Simulation summary

- monoclinic CaMnInCl₅ (C2/c, monoclinic): r²SCAN+U+rVV10 m*_DOS (electrons) 3.3 m_e, N_C (300 K) 1.5e+20 cm⁻³, CB1–CB2 separation within the CBM spin channel 0.20 eV, effective mass of holes 2.3 m_e, DOS effective mass m*_DOS (holes) 2.4 m_e, effective density of states in the valence band at 300 K 9.4e+19 cm⁻³
- orthorhombic Sc₂Hf₂Al (Cmcm, orthorhombic): DFT-r2SCAN Fermi-level density of states g(E_F) in the presence of SOC 0.82 per eV per atom, cohesive energy including spin-orbit coupling 4.89 eV atom⁻¹